Calculated properties

With scalar-relativistic r2SCAN, we obtain for the P + Bi system (two neutral atoms in free space) (lowest-energy electronic state found) an ε_HOMO(R = 0.7 Å) of -3.58 eV, an ε_HOMO(R = 0.8 Å) of -3.23 eV, an ε_HOMO(R = 0.9 Å) of -3.28 eV, an ε_HOMO(R = 1 Å) of -3.48 eV, an ε_HOMO(R = 1.1 Å) of -3.73 eV and an ε_HOMO(R = 1.2 Å) of -4.02 eV.
With rev-vdW-DF2, we obtain for an ordered monolayer of the silanetriol C8H20O3Si (O-H* + R-Si(OH)3 → O-Si(OH)2R* + H2O, R = octyl) on 4H-SiC(0001), with one OH on each top Si atom (surface density 4.07 molecules per nm², 1 in each cell) (remark: this kind of calculation missed its lab check; on the hexagonally stacked one of this polytype's two terraces; such changes were mostly too negative; the silanes aren't cross-linked) a Φ_coated − Φ_uncoated (step in E_vac at zero band bending) of 0.40 eV.
Calculations on vacant O site in amorphous In–Ga–Zn oxide (In:Ga:Zn = 3:1:2) (S4 (168-atom structural model)) with DFT (r2SCAN) (remark: a learned potential made the glass; not checked against measurements; corrected for the glass's own relaxation) yield a long-range diffusion barrier relative to the most stable site, q = +2 of 1.53 eV.
Calculations on a Li-for-In substitution (LiIn) in bixbyite indium(III) oxide (space group Ia3̄) (on In bonded to 6 O at 2.19 Å on average, magnetization 1 μB per cell at charge -1 and 0 μB per cell at charge -2) with HISS (remark: one charge is never the lowest (negative U); this method missed its lab check) yield a (-2/-1) level relative to the valence band maximum of 1.90 eV and a (-2/-1) level's depth below the conduction band minimum of 1.65 eV.
Calculations on the Y + Nb system (two neutral atoms in free space) (pair energy minus the sum of the isolated-atom energies, lowest state found) with scalar-relativistic PBE0 (remark: not checked against measurements) yield a V(r = 0.8 Å) of 491.8 eV, a V(r = 0.9 Å) of 310.1 eV, a V(r = 1 Å) of 196.7 eV, a V(r = 1.1 Å) of 124.4 eV, a V(r = 1.2 Å) of 79.24 eV and a V(r = 1.3 Å) of 50.02 eV.
With rev-vdW-DF2//r2SCAN+rVV10, we obtain for the reaction SiH3* → SiH2* + H* (further dissociation; following SiH4 → SiH3* + H*; the grafted Si is bonded to three Ir of the surface) on bare Ir(111) facet (in-plane supercell area 1.02 nm²) (remark: not checked against measurements; a ligand had already left the adsorbed group, unlike in the equation; the starting fragment isn't quite the equation's) a ΔrE of -0.61 eV and a ΔE to the best-site product found of -0.66 eV.
With r2SCAN+rVV10//rev-vdW-DF2, we obtain for atomic H on C₂H₅-precovered Ru(0001) (3.9 C₂H₅/nm²) (slab cell with a surface area of 1.02 nm²) (remark: the same calculation in rev-vdW-DF2 missed its lab check on clean surfaces) an E_form (ref. H₂(g)) of -0.58 eV and a ΔE_ads relative to the clean surface (positive = weaker adsorption) of 0.15 eV.
With rev-vdW-DF2 with HSE06 band edges, we obtain for a Nb-for-Si substitution (NbSi) in ordered Ge₀.₂₅Si₀.₇₅ (space group P4̄m2) (ordered alloy, Wyckoff position 2g with 2 Si and 2 Ge neighbors at an average distance of 2.38 Å, chemical potentials of the pure elements) (remark: not checked against measurements) a defect formation energy with EF halfway between the VBM and CBM of 2.89 eV and a favored charge state for the Fermi level at the gap center of 1 e.
Calculations on one Ru atom on free-standing pristine monolayer 1H-WSe2, at 4% biaxial tension (where it lands, in a periodic sheet of 81 atoms) with r2SCAN+rVV10 yield a HOMO level, with the atom-side vacuum level as zero of -4.88 eV and an energy of the lowest unoccupied state referenced to the atom-side vacuum level of -4.10 eV.
With RPBE, we obtain for diffusion of the Cu_W-Va_W complex in tungsten (W) (path: the lowest for long-range travel) (remark: the same calculation in PBEsol missed its lab check) a lowest eigenvalue of the saddle-point elastic dipole tensor relative to the orientation-averaged ground state (positive for lattice expansion) of -4.4 eV, a middle eigenvalue of ΔP = P_saddle − ⟨P_ground state⟩, with ⟨ ⟩ the average over orientations (positive for lattice expansion) of 2.5 eV and a ΔP_max, largest principal elastic dipole of the transition state after subtracting the orientation-averaged ground-state dipole (positive for dilatation of the crystal) of 2.9 eV.
Calculations on the gas-phase ligand exchange Ru(EtCp)2 + AlH3 → RuH(EtCp) + AlH2(EtCp) with ωB97M-V//ωB97X-D3(BJ) (remark: not checked against measurements) yield a relative enthalpy ΔH of the singlet TS in step 1 of 2 at 298 K (separated reactants as zero) of 66.4 kJ/mol.
With LAK + Boltzmann transport with a constant mean free path, we obtain for Bi₂Pd₂Ba (space group P2₁/m) (DFT-r2SCAN optimised structure, b0 < a0 < c0) (remark: the same calculation in r2SCAN missed its lab check; without dispersion, so weakly bound layers or chains may lie too far apart; so anisotropic that a polycrystal's value can lie far from the mean) an ordinary RH at 295 K (low-field limit, directional average, negative if electron-like) of 0.380 ×10⁻¹⁰ m³/C.
Calculations on gaseous Ta(NMe2)4 (name: tetrakis(dimethylamido)tantalum) with ωB97X-D3(BJ) yield a zero point energy (ZPE) of 8.920 eV.
Calculations on wurtzite AlN with Zn on 12.5% of the cation sites and Zr on 12.5% of the cation sites (stress-free, one quasi-random Al36Zn6Zr6N48 cell) with DFT (LDA) (remark: the same calculation in r2SCAN+rVV10 missed its lab check) yield a kt2 (electromechanical coupling) of 14.4 %.
With DFT (r2SCAN), we obtain for an interstitial Cu atom in densified a-SiO₂ (q = 0, mean over supercells) (remark: not checked against measurements; the glass is a bond-switching model) an overall barrier to travel 10 Å from the most stable position of 0.99 eV.
With r2SCAN ΔSCF, we obtain for an O atom (neighbours Zn at 1.94 Å (which has 4 O), In at 2.05 Å (5 O), In at 2.16 Å (5 O)) in amorphous In-Ga-Zn-O (In:Ga:Zn = 4:2:3) (pristine structure from quench run 1) (remark: not checked against measurements; a learned potential made the glass) an O 1s XPS binding energy shift vs. the mean over O atoms in the defect-free film of -0.02 eV.